formula & symmetry & theory & volume [Å³ per atom] \\
\hline
PbYCa$_2$H$_4$ & P4/mmm & DFT (r2SCAN) & 16.4 \\
SrBa$_5$C$_{12}$O$_{12}$N$_{12}$ & R-3 & r2SCAN+rVV10 & 13.3 \\
HgRbGeF$_7$ & Cmcm & DFT (r2SCAN) & 17.0 \\
vacancy-ordered double perovskite HfCs$_2$Br$_6$ & - & DFT (r2SCAN) & 36.7 \\
MoBeB & P-6m2 & DFT (r2SCAN) & 9.3 \\
Tl$_{15}$Na$_4$Te$_{20}$ & I4 & DFT (r2SCAN) & 34.0 \\
Ti$_2$CSb$_2$ & P-3m1 & r2SCAN+rVV10 & 18.5 \\
HfSiTe$_4$ & Cmc2$_1$ & HSE06+D3 & 26.5 \\